- Mo3 N4 Ta1 (P-3m1): PET-OMAD-S (machine-learned potential) lowest zone-centre optic mode frequency (negative when imaginary) 105.5 1/cm
- Al4 Ni3 (C2/m): MEAM (force field) (remark: doubtful: it relaxed to a cell whose proportions differ from the given one's by over 8%) lowest zone-centre optic mode frequency (negative when imaginary) 146.1 1/cm
- Co1 Fe1 Nb1 Si1 (F-43m): PBEsol lowest zone-centre optic mode frequency (negative when imaginary) 209.2 1/cm
- Mn1 Sb2 Ti1 (P-3m1): MACE-MPA-0 (machine-learned potential) lowest zone-centre optic mode frequency (negative when imaginary) 108.8 1/cm
- In4AlAs5 (R3m): PBEsol lowest zone-centre optic mode frequency (negative when imaginary) 31.39 1/cm
- Pb1 S1 Sn1 Te1 (R3m): PET-OMat-S (machine-learned potential) lowest zone-centre optic mode frequency (negative when imaginary) 28.70 1/cm
- Co2 Fe3 (Fmmm): PET-OMat-S (machine-learned potential) lowest zone-centre optic mode frequency (negative when imaginary) 84.76 1/cm
- Al3 Ni2 Rh1 (C2/m): MACE-MPA-0 (machine-learned potential) lowest zone-centre optic mode frequency (negative when imaginary) 93.97 1/cm
- TiMoSi2 (Pmn21): SevenNet-l3i5 (machine-learned potential) lowest zone-centre optic mode frequency (negative when imaginary) 103.0 1/cm
- Cd4ZnS2Se3 (Imm2): Stillinger-Weber (force field) lowest zone-centre optic mode frequency (negative when imaginary) 68.48 1/cm
- Co2 Cu1 Ni2 (R-3m): EAM (force field) lowest zone-centre optic mode frequency (negative when imaginary) 77.84 1/cm
- TaW3 (R-3m): EAM (force field) lowest zone-centre optic mode frequency (negative when imaginary) 103.5 1/cm
- Mo2 Nb1 (Fmmm): PET-OMAD-S (machine-learned potential) lowest zone-centre optic mode frequency (negative when imaginary) 141.9 1/cm
- S1 Te8 (C2): PBEsol lowest zone-centre optic mode frequency (negative when imaginary) 30.62 1/cm
- Se1 Te5 (P2): PBE lowest zone-centre optic mode frequency (negative when imaginary) 45.10 1/cm
- Au2 Cu1 Pt3 (C2/m): PET-MAD-S 1.6 (machine-learned potential) lowest zone-centre optic mode frequency (negative when imaginary) 56.08 1/cm
- GaAl4As5 (Imm2): PET-OMat-S+D3(BJ) (machine-learned potential) lowest zone-centre optic mode frequency (negative when imaginary) 66.24 1/cm
- TiTa3C3 (R3m): PET-MAD-S 1.6 (machine-learned potential) lowest zone-centre optic mode frequency (negative when imaginary) 75.35 1/cm
- SnPtS2Se2 (C2/m): SevenNet-0+D3(BJ) (machine-learned potential) lowest zone-centre optic mode frequency (negative when imaginary) 53.17 1/cm
- Ga3 Se1 Te2 (C2/m): PET-OMAD-S+D3(BJ) (machine-learned potential) lowest zone-centre optic mode frequency (negative when imaginary) 38.43 1/cm
- Fe5 Ni1 (Cmmm): MACE-MPA-0 (machine-learned potential) lowest zone-centre optic mode frequency (negative when imaginary) 141.3 1/cm
- Ge3 Si2 Sn1 (P3m1): PET-OMat-S (machine-learned potential) lowest zone-centre optic mode frequency (negative when imaginary) 47.94 1/cm
- Ge2 Nb1 Si2 W1 (Cm): PET-OMAD-S (machine-learned potential) lowest zone-centre optic mode frequency (negative when imaginary) 147.4 1/cm
- IrCu (P-6m2): MACE-MPA-0 (machine-learned potential) lowest zone-centre optic mode frequency (negative when imaginary) 105.4 1/cm
- Al4 In1 P5 (R3m): PBEsol lowest zone-centre optic mode frequency (negative when imaginary) 48.82 1/cm
- Pd2GeSi (P21/m): MACE-MPA-0 (machine-learned potential) lowest zone-centre optic mode frequency (negative when imaginary) 81.34 1/cm
- Ag1 In3 Ni1 (P3m1): PBE lowest zone-centre optic mode frequency (negative when imaginary) 66.97 1/cm
- C1 Hf1 Zr1 (Pmn2_1): PET-OMat-S (machine-learned potential) lowest zone-centre optic mode frequency (negative when imaginary) 51.39 1/cm
- zirconium germanate (Cmmm): rigid-ion Morse (force field) lowest zone-centre optic mode frequency (negative when imaginary) 137.5 1/cm
- Ag2CuIn (P3m1): PBEsol lowest zone-centre optic mode frequency (negative when imaginary) 54.80 1/cm
- Al4C2Si (R-3m): PET-OMAD-S (machine-learned potential) lowest zone-centre optic mode frequency (negative when imaginary) 141.8 1/cm
- MgCoF4 (Cmmm): PET-OMat-S (machine-learned potential) lowest zone-centre optic mode frequency (negative when imaginary) 39.30 1/cm